According to GAM, VCoSi in P63mc has a N(E) within ~0.4 eV of EF of 0.624 states/eV per atom.
At the PBEsol level, Fe substituting for Ni in Hf3NiSi3 in C2/m (1 in 6) shows a N(E) within ~0.4 eV of EF of 0.460 states/eV per atom.
According to r2SCAN+rVV10, a magnesium-for-calcium substitution in YCaS2 in R-3m (1 out of 7) has a N(E) within ~0.4 eV of EF of 0.333 states/eV per atom.
According to r2SCAN-L, a platinum-for-ruthenium substitution (site 1 of 2) in ordered Hf0.5Zr2.5Ru2 in P4/mmm (12.5% Pt-doped) has a N(E) within ~0.4 eV of EF of 0.652 states/eV per atom.
At the r²SCAN level, Ta substituting for Nb (12-fold site) in Nb5Se4 in I4/m (1 in 15) (remark: doubtful: the average over energy may be far from the value at the Fermi level itself, and can even change the other way) shows a N(E) within ~0.4 eV of EF of 0.526 states/eV per atom.
At the PBEsol level, a lead-for-arsenic substitution (4-fold site) in CdAs4 in P2_1/c (1 out of 24) shows a N(E) within ~0.4 eV of EF of 0.166 states/eV per atom.
At the HSE06 level, a sulfur-for-nitrogen substitution in RuZr4N2 in Cmcm (1 out of 8) shows a N(E) within ~0.4 eV of EF of 0.358 states/eV per atom.
According to rev-vdW-DF2, Mo5WTiTa in P4_2/mmc has a N(E) within ~0.4 eV of EF of 0.659 states/eV per atom.
At the r2SCAN+rVV10 level, a silicon-for-phosphorus substitution in NbBaP2O8 in P-3m1 (16.7% Si-doped) shows a N(E) within ~0.4 eV of EF of 0.337 states/eV per atom.
According to r²SCAN, a titanium-for-hafnium substitution in CuHfGe2 in P4/nmm (1 out of 8) has a N(E) within ~0.4 eV of EF of 0.362 states/eV per atom.
According to PBEsol, a neutral rhodium vacancy in Rh6Ca2B in Fm-3m (36-site supercell) has a N(E) within ~0.4 eV of EF of 0.841 states/eV per atom.
According to PBEsol, a platinum-for-palladium substitution in GaPdLa in P-6m2 (8.33% Pt-doped) has a N(E) within ~0.4 eV of EF of 0.759 states/eV per atom.